According to r2SCAN+rVV10, the ligand transfer O* + Hhfac → O-H* + hfac*, which hands hfac to a top Sn atom (originally bonded to 5 O) on (110)-oriented rutile SnO2 with a bare surface (1.29 nm² supercell) (remark: sensitive to the slab's thickness) has a Bader charge of the reacting Sn atom in the activated complex of 2.59 e and a Bader charge of the reacting H atom in the activated complex of 0.68 e.